Calculated properties

- TaSiC2 in P63mc: DFT-r2SCAN formation enthalpy -0.01 eV atom⁻¹
- BaCaTi2O6 in Amm2: DFT-PBE (remark: doubtful: it includes the strain energy of another functional's geometry) formation enthalpy -3.06 eV atom⁻¹